{"formula": "Si(111) covered by 1 ML Cl (one per top Si atom)", "case": "etch step Cl2(g) → Cl (held as an anion, near the surface but with no covalent bond to it) + Cl (on its neighbour Si and a further Si), with the surface's Si-Si parted (the first reaction of Cl2 near the Si-Si back bond of (*Si)3SiCl), lateral cell area of 1.15 nm²", "xc": "RPBE//r²SCAN+rVV10", "remark": "r2SCAN+rVV10 missed its lab check on barriers; another bond may react more easily", "activation barrier (from the adsorbed state) [eV]": 2.34, "transition-state energy (relative to the separated reactants) [eV]": 2.41, "reverse barrier [eV]": 0.11, "overall barrier (largest rise from any state to a later one) [eV]": 2.41}
{"formula": "a-SiO2 slab with 4.1 surface OH per nm²", "case": "reaction O-H* + APTES → O-Si(OEt)2(C3H8N)* + EtOH (APTES = (3-aminopropyl)triethoxysilane), lateral cell area: 1.45 nm²", "xc": "ωB97M-V//r²SCAN+rVV10", "remark": "r2SCAN+rVV10 missed its lab check on barriers; a lower path may exist; one patch of a glass that a learned potential made; the slab has a lower form", "activation barrier (from the adsorbed state) [eV]": 1.17, "transition-state energy (relative to the separated reactants) [eV]": -0.60}